We ran rev-vdW-DF2 on the reaction Al(N(CH3)2)(iPr-amd)* → Al(iPr-amd)* + N(CH3)2* on Al/Co-terminated CoAl(110) (iPr-amd: N,N'-diisopropylacetamidinate) and found that its breaking Al-N bond distance at the TS is 2.44 Å, its ν_imag of the transition state (magnitude, slab frozen) is 95 cm-1, its transition-state net Bader charge of the adsorbate is 0.24 e and its E_ZPE(TS) − E_ZPE(IS) is -0.05 eV.
When the reaction Al(N(CH3)2)(iPr-amd)* → Al(iPr-amd)* + N(CH3)2* on Al-terminated θ-CuAl2(001) (iPr-amd: N,N'-diisopropylacetamidinate) is calculated with rev-vdW-DF2, the breaking Al-N bond distance at the TS is 3.21 Å, the ν_imag of the transition state (magnitude, slab frozen) is 83 cm-1, the transition-state net Bader charge of the adsorbate is -0.76 e and the E_ZPE(TS) − E_ZPE(IS) is -0.09 eV.
We ran rev-vdW-DF2 on the decomposition of surface-bound Al(CH3CH(CH2)CH3)(Me-amd) to adsorbed Al(CH3CH(CH2)CH3) and adsorbed N,N'-dimethylacetamidinate on the Al/Ni-terminated (110) face of NiAl (Me-amd: N,N'-dimethylacetamidinate) (remark: the saddle has no imaginary mode on a rigid slab) and found that its breaking Al-N bond distance at the TS is 3.28 Å, its transition-state net Bader charge of the adsorbate is -0.07 e and its E_ZPE(TS) − E_ZPE(IS) is 0.00 eV.
We ran rev-vdW-DF2 on Al(N(CH3)2)3* → Al(N(CH3)2)2* + N(CH3)2* on the Al/Rh-terminated RhAl(110) surface and found that its breaking Al-N bond distance at the TS is 3.06 Å, its ν_imag of the transition state (magnitude, slab frozen) is 115 cm-1, its transition-state net Bader charge of the adsorbate is -0.21 e and its E_ZPE(TS) − E_ZPE(IS) is -0.02 eV.
When the breakdown of surface-bound Al(N(CH3)2)(C2H5) into Al(C2H5) and N(CH3)2 adsorbates on the aluminum-terminated (110) face of γ-phase TiAl is calculated with rev-vdW-DF2, the breaking Al-N bond distance at the TS is 3.33 Å, the ν_imag of the transition state (magnitude, slab frozen) is 71 cm-1, the transition-state net Bader charge of the adsorbate is -0.88 e and the E_ZPE(TS) − E_ZPE(IS) is -0.04 eV.
We ran rev-vdW-DF2 on the dissociation AlH2(Me-amd)* → AlH2* + Me-amd* on the Ru(0001) surface (Me-amd: N,N'-dimethylacetamidinate) and found that its breaking Al-N bond distance at the TS is 2.78 Å, its ν_imag of the transition state (magnitude, slab frozen) is 111 cm-1, its transition-state net Bader charge of the adsorbate is 0.35 e and its E_ZPE(TS) − E_ZPE(IS) is 0.00 eV.
When the reaction Al(Me-amd)Cl2* → AlCl2* + Me-amd* on Al-terminated RuAl(100) (Me-amd: N,N'-dimethylacetamidinate) is calculated with rev-vdW-DF2, the breaking Al-N bond distance at the TS is 4.31 Å, the ν_imag of the transition state (magnitude, slab frozen) is 125 cm-1, the transition-state net Bader charge of the adsorbate is -0.71 e and the E_ZPE(TS) − E_ZPE(IS) is -0.06 eV.
We ran rev-vdW-DF2 on the reaction Al(N(CH3)2)3Cl* → Al(N(CH3)2)2Cl* + N(CH3)2* on Al/Sc-terminated Al3Sc(111) and found that its breaking Al-N bond distance at the TS is 2.58 Å, its ν_imag of the transition state (magnitude, slab frozen) is 133 cm-1, its transition-state net Bader charge of the adsorbate is -1.27 e and its E_ZPE(TS) − E_ZPE(IS) is -0.08 eV.
When Al(N(CH3)2)2F* → Al(N(CH3)2)F* + N(CH3)2* on the Al/Ir-terminated IrAl(110) surface is calculated with rev-vdW-DF2, the breaking Al-N bond distance at the TS is 2.87 Å, the ν_imag of the transition state (magnitude, slab frozen) is 151 cm-1, the transition-state net Bader charge of the adsorbate is -0.17 e and the E_ZPE(TS) − E_ZPE(IS) is -0.06 eV.
We ran rev-vdW-DF2 on the fragmentation of surface-bound Al(N(CH3)2)Cl2 into AlCl2 and N(CH3)2 adsorbates on the aluminum-terminated (110) facet of Al3Ta and found that its breaking Al-N bond distance at the TS is 2.94 Å, its ν_imag of the transition state (magnitude, slab frozen) is 177 cm-1, its transition-state net Bader charge of the adsorbate is -1.19 e and its E_ZPE(TS) − E_ZPE(IS) is -0.05 eV.